Computed values

monoclinic Ti3CN2 [#12] was studied in r²SCAN, where its formation energy per atom equals -1.7 eV/atom. Cs2Co4Zn2O7 [P42/mnm] was studied in PBE+U, where its formation energy per atom equals -1.4 eV/atom. trigonal Sc3Ga2Al3N8 [#156] was studied in PET-MAD-S 1.6 (machine-learned potential), where its formation energy per atom equals -1.4 eV/atom. NaAgO4 [P2/m] was studied in GGA-PBEsol (remark: doubtful), where its formation energy per atom equals -0.5 eV/atom. orthorhombic HfV4N5 [#71] was studied in GGA-PBEsol, where its formation energy per atom equals -1.3 eV/atom. Within r2SCAN+rVV10, tetragonal InAlAs2 [#123] is found to have a formation energy per atom of -0.2 eV/atom. Within GGA-PBEsol, rhombohedral zinc zirconate [#161] is found to have a formation energy per atom of -2.6 eV/atom. trigonal Mg2Mn2Nb2O9 [#165] was studied in PBE+U, where its formation energy per atom equals -2.8 eV/atom. Within GGA-PBEsol, orthorhombic MnFe2Pt2Pd7 [#25] (remark: doubtful: it includes the strain energy of another functional's geometry) is found to have a formation energy per atom of -0.1 eV/atom. trigonal In2Ga2SSe3 [#156] was studied in r²SCAN (remark: doubtful: it includes the strain energy of another functional's geometry), where its formation energy per atom equals -0.7 eV/atom. Within MACE-MPA-0 (machine-learned potential), tetragonal Ti2ZrSi2 [#139] is found to have a formation energy per atom of -0.7 eV/atom. Within PW91, defect chalcopyrite mercury thiogallate [#82] (remark: doubtful: it includes the strain energy of another functional's geometry) is found to have a formation energy per atom of -0.7 eV/atom. In5AlP4As2 [Cm] was studied in PET-OMAD-S (machine-learned potential), where its formation energy per atom equals -0.2 eV/atom. rhombohedral HfZrS4 [#166] was studied in GGA-PBE, where its formation energy per atom equals -1.4 eV/atom. Within LDA, orthorhombic TaVO5 [#65] (remark: doubtful: it includes the strain energy of another functional's geometry) is found to have a formation energy per atom of -2.6 eV/atom. Within GGA-PBE, monoclinic HfV3C4 [#12] is found to have a formation energy per atom of -0.5 eV/atom.